DFT results

An In atom (bonded to 6 O at 2.06 to 2.52 Å) in amorphous InGaZnO4 (cooled at 270 K/ps) (defect-free, quenched sample 8) was studied in r2SCAN (remark: such values missed their lab check, which had only other elements; a learned potential made the glass), where its quadrupole coupling C_Q of ¹¹⁵In equals 220 MHz and its field-gradient asymmetry η equals 0.58.